## fluorinated wurtzite ZnO(0001), with 5.6 bridging F per nm², after adsorbing 5.5 HF per nm², 1.08 nm² cell
r²SCAN+rVV10 results
remark: a rebuilt layer, which a real surface needn't reach; from a provisional projection; the polar slab has an unscreened field
mean F-Zn ICOHP for added fluorine bonded to 3 Zn: -1.06 eV
mean ICOBI per F–Zn bond, added F with 3 Zn neighbors: 0.12